1. Cu<sub>3</sub>CaO<sub>4</sub> [Pm-3n, no. 223], temperature: 300: Boltzmann equation in PET-MAD, on a structure that the potential relaxed and DFT didn't MLIP-BTE fraction of phonon thermal conductivity arising from intermode tunneling at 300 K 5.48 %, proportion of heat-carrying phonon scattering due to 4-phonon interactions at 300 K (Peierls-Boltzmann equation, machine-learning force field) 4.5 %, phonon MFP at 50% of cumulative κ<sub>L</sub> at 300 K from the Boltzmann transport equation with an MLIP 32.3 nm, lattice thermal conductivity along the a axis at 300 K from the Boltzmann transport equation with a machine learning interatomic potential 11.51 W/m-K, lattice thermal conductivity along the b axis at 300 K from the Boltzmann transport equation with a machine-learning potential 11.51 W/m-K, c-axis κ<sub>lat</sub> at 300 K from Boltzmann transport with a machine-learned force field 11.51 W/m-K
2. WTiZnLiO<sub>6</sub> [R3, no. 146]: r2SCAN+rVV10 calculated density 6.49 g cm⁻³, cohesive energy (E<sub>coh</sub>) 5.84 eV atom⁻¹, electronic DOS g(E<sub>F</sub>) 0.266 per eV per atom
3. silver zinc tin sulfide (Ag<sub>2</sub>ZnSnS<sub>4</sub>) [I-42m, no. 121], (112) facet: r²SCAN surface formation energy 0.5 J/m2
4. Sc<sub>3</sub>Zn<sub>6</sub>TlK<sub>2</sub>O<sub>12</sub> [C2/m, no. 12]: r²SCAN formation enthalpy -2.2 eV atom⁻¹
5. NiCoSc<sub>2</sub>(331) [Fm-3m, no. 225]: r2SCAN+rVV10 surface formation energy 2.1 J/m2
6. Pd<sub>3</sub>B [Pnma, no. 62]: r²SCAN λ⟨ω²⟩ (r2SCAN) 200 meV², ω<sub>log</sub> 17.4 meV
7. Bi2Ti3O9 [P21]: r2SCANh average volume per atom 12 A^3/atom
8. Ag<sub>2</sub>BeGeTe<sub>4</sub> [I-4], temperature: 600, bands: hse06, carriers: electrons, doping: 19: r2SCAN's bands fitted to HSE06's (with spin-orbit coupling) band gap used in the calculation (HSE06 with spin-orbit coupling) 0.85 eV
9. Cu<sub>2</sub>MgLi<sub>3</sub>Si<sub>2</sub> [P-4m2, no. 115]: r²SCAN calculated density 3.62 g cm⁻³, ΔE vs. competing phases 33 meV/atom, cohesive energy (E<sub>coh</sub>) 3.18 eV atom⁻¹, electronic DOS g(E<sub>F</sub>) 0.19 per eV per atom
10. Ca4VO5 [I4/m], temperature: 300: r2SCAN+U Γ<sub>4ph</sub>/Γ<sub>total</sub> of heat-carrying phonons (r²SCAN+U, T = 300 K) 10 %, thermal-conductivity-weighted median phonon mean free path Λ<sub>50</sub> at 300 K (Boltzmann transport, r2SCAN with Hubbard U) 74.4 nm
11. AlYLi<sub>2</sub>S<sub>4</sub> [I-42m, no. 121]: r²SCAN average volume per atom 19 A^3/atom
12. Co<sub>2</sub>CsAs<sub>2</sub> [P-3m1, no. 164]: r²SCAN rigidity modulus 26 GPa, Young modulus 66 GPa
13. Ru<sub>7</sub>Hf<sub>4</sub>As<sub>6</sub> [Im-3m, no. 229]: r2SCAN, with independent particles Im(ñ) of the film at 365 nm 3.15, film refractive index at 365 nm 3.67
14. K3Na3Bi2 [P-3m1]: r2SCAN+rVV10 average volume per atom 36 A^3/atom
15. InZn<sub>2</sub>OF<sub>5</sub> [Pmn2<sub>1</sub>, no. 31]: r2SCAN+rVV10 K<sub>0</sub> 105 GPa
16. Ti<sub>9</sub>Ge<sub>7</sub> [P312, no. 149]: PBEsol magnetic moment 0.0 Bohr magnetons per atom